compound  space group  case  method  remark  result
clean Ni(111)  -  ordered monolayer of the thiol C2H6S (R-SH → RS* + ½ H2, R = ethyl), 3.85 molecules per nm², 1 per cell  rev-vdW-DF2  not checked against measurements; uncertain by about 0.2 μB  spin moment change Δm_s of the FM slab on coating -0.4 μB per molecule
interstitially incorporated Fe in amorphous SiO2  -  charge +3, Fermi level at mid-gap, mean over cells' lowest sites  DD-PBE0 on r²SCAN geometries  not checked against measurements; a learned potential made the glass  incorporation energy relative to an isolated Fe atom 2.18 eV
InP (indium(III) phosphide)  -  Pd dopant on an In site (Pd_In)  r²SCAN+rVV10  -  QTAIM charge of the Pd atom with the defect in the 0 charge state -0.01 e; QTAIM charge of the Pd atom with the defect in the -2 charge state -0.10 e
homogeneous gas-phase protolytic reaction between WOF4 and HCl producing WOClF3 and HF  -  -  transition-state theory with Eckart tunneling on CCSD(T)//ωB97X-D3(BJ)  the same calculation in ωB97M-V missed its lab check on rates; its basis overbinds saddles with such heavy atoms, so the barrier is probably too low  log₁₀[k_∞(100 °C)/(cm³ molec⁻¹ s⁻¹)] -20.2; log₁₀[k_∞(200 °C)/(cm³ molec⁻¹ s⁻¹)] -18.7; log₁₀[k_∞(300 °C)/(cm³ molec⁻¹ s⁻¹)] -17.7; log₁₀[k_∞(400 °C)/(cm³ molec⁻¹ s⁻¹)] -17.0
Mn/1H-MoTe2 monolayer with one upper-face Te monovacancy (one Mn atom, no substrate)  -  at the transition state for passing through  r²SCAN+rVV10  the path didn't fully converge  z (mid-plane of the sheet = 0) -0.20 Å; Bader charge of Mn 0.45 e; Hirshfeld moment on Mn 2.78 μ_B; total spin magnetic moment 1 μ_B; nearest-neighbor Mn–Mo distance 2.36 Å; nearest-neighbor Mn–Te distance 2.50 Å
Ir (iridium)  Fm-3m  interstitial-substitutional H-O pair, with O replacing Ir and displaced from the ideal lattice site,, 108-site supercell, 5.18 Å apart, sharing no host neighbours, H beside 6 Ir, O beside 3 Ir  RPBE on rescaled r²SCAN geometries  not checked against measurements; may include binding to the vacancy beside O  pair binding energy (positive when binding is favorable) 0.020 eV
Cl on O's site in amorphous In-Ga-Zn oxide (In:Ga:Zn = 2:3:1)  -  mean over sites  DFT-HSE06  a learned potential made the glass; not checked against measurements; some of its traps are shallow in r2SCAN, and may ionise in a larger cell  (-1/+1) charge transition level below the CBM -0.50 eV
non-crystalline In-Zn oxide of metal composition In:Zn = 2:1  -  nearest metal to an H on metal at interstitial H (charge -1)  LAK ΔSCF on r²SCAN geometries  not checked against measurements; a learned potential made the glass; without the cell's charged background, about 0.2 eV higher per unit of positive charge; most sites probably have a lower form  Zn 2p core-level shift (CLS) averaged over 4 Zn sites and referenced to the mean Zn binding energy in the defect-free film -0.09 eV; minimum Zn 2p core-level binding-energy shift over 4 Zn sites (relative to the Zn mean in the defect-free film) -0.35 eV; Zn 2p binding energy minus its mean over Zn atoms in the defect-free film, highest of 4 sites where the atom in question is Zn 0.15 eV
*Al(CH3)F → *Al(CH3) + *F over W(110)  -  -  rev-vdW-DF2  this method puts whole depositions too far uphill  ΔE_r (each adsorbed species calculated separately) 0.21 eV
4H-silicon carbide  P63mc  O-B pair (O_C–B_Si), 4H polytype, charge +1, on the Si site with 4 C at 1.88 to 1.89 Å and the C site with 4 Si at 1.88 to 1.90 Å, atom: C with 1 B at 1.63 Å and 3 Si at 1.91 to 1.92 Å, 1.6 Å from the defect  DFT-r2SCAN  -  ground-state partial charge on carbon from Bader analysis -2.61 e; shift in the QTAIM atomic charge of C from its value in the defect-free crystal 0.12 e
one Ir atom on free-standing graphene with a six-atom hole (one ring)  -  -  HSE06+rVV10 on r²SCAN+rVV10 geometries  the same calculation in r2SCAN+rVV10 missed its lab check  binding energy at the most stable site, relative to the free atom (positive = bound) 8.22 eV; ΔE_min (ref. adatom on pristine sheet) -7.05 eV
non-crystalline In–Ga–Zn oxide with [In]:[Ga]:[Zn] = 1:3:2  -  O atom (bonded to 3 Ga and 1 Zn; to 3 Ga without the defect; 2.60 Å from the defect) at an O vacancy holding two H (charge 0; as two H on metals; the missing O was bonded to 1 Ga and 3 Zn; nearest metals Ga at 1.8 Å, Zn at 2.0 Å, Zn at 2.2 Å, Zn at 2.2 Å and Ga at 3.0 Å)  DFT-r2SCAN  such values missed their lab check; a learned potential made the glass; the sign means little, as η is near 1  ¹⁷O quadrupole coupling constant (C_Q) 2.80 MHz; asymmetry parameter η of the electric field gradient tensor 0.99
hafnium replacing one aluminum atom in the outermost layer of the (110) surface of CoAl terminated by aluminum and cobalt  -  -  r²SCAN+rVV10 on rescaled rev-vdW-DF2 geometries  the same calculation in rev-vdW-DF2 missed its lab check on pure metals; the slab may have a lower magnetic state  substitution energy E_sub (Hf on the Al site, elemental solid reference states) -0.03 eV; ΔE_seg (this site minus the equivalent site at 4.1 Å depth) -0.80 eV
BF* + H* → HF* + B* on Mo(111)  -  -  harmonic transition-state theory on optB88-vdW//rev-vdW-DF2  the same calculation in rev-vdW-DF2 missed its lab check on barriers; only an estimate, as no saddle converged  log10 of the site-normalized forward rate constant in s⁻¹ at unit coverages, 200 °C -5.4; log10 of the site-normalized forward rate constant in s⁻¹ at unit coverages, 300 °C -2.3; log10 of the site-normalized forward rate constant in s⁻¹ at unit coverages, 400 °C -0.1; log10 of the reverse rate constant in s⁻¹ at 300 °C, per site at unit coverages 10.4
non-crystalline In-Ga oxide of metal composition In:Ga = 3:1  -  O atom (bonded to 3 In and 1 Ga; 3.90 Å from the defect) at interstitial H (charge -1; as H on metal; nearest metals Ga at 1.5 Å, Ga at 3.0 Å, In at 3.0 Å, Ga at 3.1 Å and Ga at 3.2 Å)  DFT-r2SCAN  such values missed their lab check; a learned potential made the glass; usually not the lowest form at this charge  ¹⁷O quadrupole coupling constant (C_Q) 1.78 MHz; asymmetry parameter η of the electric field gradient tensor 0.89
GaAs (gallium(III) arsenide)  -  H-vacancy pair (H_i–V_Ga), charge -1, spin 1/2, about Cs symmetry, nucleus: Ga with 4 As at 2.43 to 2.47 Å, 2.43 Å from the atom with the most spin, mean of 2 alike  DFT-HSE06  probably depends on the cell's size; the isotropic part lacks core polarization  gallium-69 hyperfine parameter along the principal axis of weakest coupling -33.8 MHz; ⁶⁹Ga A-tensor eigenvalue of intermediate magnitude -37.6 MHz; ⁶⁹Ga principal hyperfine coupling constant (largest in magnitude) -39.6 MHz
beta-silicon nitride  -  Se dopant on a N site (Se_N), on the N site with 3 Si neighbours at a mean 1.74 Å, net spin 0 μB at charge +1 and 1 μB at charge 0, in a metastable form at charge 0  DFT-HSE06  one charge is never the lowest (negative U); such barriers missed their lab check, and real ones can be far lower  classical hole capture barrier at charge 0 from the configuration coordinate diagram 1.38 eV
reaction ClOF(g) → ClF(g) + O(g)  -  -  r²SCAN-D4//ωB97X-D3(BJ)  not checked against measurements  dissociation energy at 0 K 2.04 eV
Si (silicon)  -  Pt-Al pair (Pt_Si–Al_Si), charge 0, spin 1/2, about C1 symmetry, nucleus: Pt with 3 Si at 2.34 to 2.35 Å and 1 Al at 2.44 Å, part of the defect, 2.35 Å from the atom with the most spin  DFT-HSE06  transition-metal guests' couplings missed their lab check; much of the isotropic part may be the PAW potential's error; the orbital term is left out, and may be large  isotropic hfcc for ¹⁹⁵Pt -332 MHz
hydroxylated m-ZrO2(-111) with 4.5 bridging OH/nm²  -  reaction O-H* + Ru(EtCp)2 → O-Ru(EtCp)* + EtCpH (Ru(EtCp)2 = bis(ethylcyclopentadienyl)ruthenium) at a full inhibitor layer of acetylacetone (enol) (bound by Hacac + OH* → C5H7O2* + H2O; 3.0 per nm²), 1.33 nm² cell, gas at 10 Pa  transition-state theory on HSE06-D3(BJ)//r²SCAN+rVV10  not checked against measurements; from a constrained structure, not a true saddle; with estimated vibrations  Arrhenius activation energy E_a with the adsorbed state as initial state, T = 250 °C 5.67 eV; log k (base 10, k in s⁻¹) for the surface reaction from the adsorbed state at 250 °C -42.1; log10 of the probability of reaction per gas-surface collision at 250 °C -54.7
amorphous Al2O3 surface bearing 7.2 OH groups per nm²  -  SiH2Cl2 adsorbed, 1.11 nm² cell  r²SCAN+rVV10  not checked against measurements; includes a surface proton's move; one patch of a glass that a learned potential made; the slab has a lower form  ΔE_ads for the molecularly adsorbed state (negative = stable) -1.11 eV
unsupported 6-cation-layer (010) slab cleaved from ferroelectric o-Hf0.5Zr0.5O2 (Pca21)  -  polar axis c, Hf and Zr in alternate planes, with 2 NH3 taken up on each face per 27 Å² cell  r²SCAN+rVV10  not checked against measurements  surface stress σ_s parallel to the 5.06 Å side of the cell (+ tensile, − compressive) -1.60 N/m; in-plane surface stress normal to the 5.06 Å lattice vector (positive = tensile) -0.27 N/m; unsigned shear surface stress along the cell's 5.06 Å side 0.08 N/m
the reaction CH2C(C)NH2* → CH2CC* + NH2* on Mo/N-terminated β-Mo2N(001)  -  -  rev-vdW-DF2  not checked against measurements; the program warned about an electronic state  ΔE_r (each adsorbed species calculated separately) -0.37 eV
O in an interstitial site at the commensurate NiAl(110)/TaN(0001) interface, TaN in the WC-type structure with Ta termination  -  one solute atom per 1.51 nm², matched at 13:20 surface cells, rotated by 16.1°, TaN strained by 1.5% and -0.6%  DFT-PBEsol  the same calculation in r2SCAN missed its lab check; an idealized interface, with no sites tried inside the TaN; the conductor would break within itself first  Rice-Wang change in work of separation per solute atom, solute on the NiAl fracture surface (negative if embrittling) -0.03 eV